Calculated properties

With PET-OMat-S (machine-learned potential), we obtain for neutral interstitial Be (Be_{i}) in BeZn2S3 (beryllium zinc sulfide) [P3m1, #156] (24-atom cell, chemical potentials of the pure elements) a formation energy E_f of 3.41 eV.
With MACE-MPA-0 (machine-learned potential), we obtain for a neutral vacancy on the O sublattice (VO) (site 5 of 9) in La5YO9 (lanthanum yttrium oxide) [Cm, #8] (30-atom cell, chemical potentials of the pure elements) a formation energy E_f of 6.14 eV.
With PW91, we obtain for a neutral Li vacancy in Li2CdPd [Fm-3m] (32-atom cell, from the pure elements) (remark: doubtful: it includes the strain energy of another functional's geometry) a formation energy E_f of 0.92 eV.
With DFT (r2SCAN), we obtain for a neutral vanadium antisite on the Nb site (site 2 of 2) in Nb4VSe8 (niobium vanadium selenide) [P6_3/mmc, #194] (26-atom cell, chemical potentials of the pure elements) (remark: doubtful: it includes the strain energy of another functional's geometry) a formation energy E_f of 0.67 eV.